compound	space group	functional	result
H5 In1 K2	P4/mmm	LDA	calculated bandgap energy 0.29 eV
Mg1 Rh3 Ti2	P4/mmm	r²SCAN	mean atomic volume 14.8 Å^3/atom